Ni6Ga2Al in C2/m
functional: DFT-LDA
N(E) within ~0.2 eV of E_F: 0.781 states/eV per atom

ZnMnPd6 in P4/mmm
functional: GGA-PBEsol
N(E) within ~0.2 eV of E_F: 1.015 states/eV per atom
near-E_F spin polarization: -1.56 %
largest atomic spin magnetic moment: 3.704 μ_B

VPSe in Immm
functional: r²SCAN
N(E) within ~0.2 eV of E_F: 0.529 states/eV per atom
near-E_F spin polarization: 28.29 %
largest atomic spin magnetic moment: 0.749 μ_B

W2Co3Al in #123
functional: GGA-PBEsol
N(E) within ~0.2 eV of E_F: 0.502 states/eV per atom

Mn2B in #140, uniaxially strained by +1.5% along [100]
functional: WC
N(E) within ~0.2 eV of E_F: 0.808 states/eV per atom

Sn in Pm-3m
functional: PBEsol+D3(BJ)
N(E) within ~0.2 eV of E_F: 0.542 states/eV per atom
Hill-averaged shear modulus G_H: 17.19 GPa
Young's modulus (Voigt–Reuss–Hill average): 47.13 GPa
elastic stiffness constant C44: 2.55 GPa
Hill-averaged Poisson ratio: 0.371
experimental value: Sn (I41/amd): shear modulus 20.8 GPa, Young's modulus 44.3 GPa (298 K), Poisson's ratio 0.33 (293 K, annealed)

NpNi2Si2 in #139
functional: OFR2
remark: not the ground state
N(E) within ~0.2 eV of E_F: 1.163 states/eV per atom
near-E_F spin polarization: 17.24 %
largest atomic spin magnetic moment: 3.333 μ_B

ScNbRuIn in #99
functional: HSE
N(E) within ~0.2 eV of E_F: 0.502 states/eV per atom
Fermi velocity averaged over the Fermi surface: 4.276 10⁵ m/s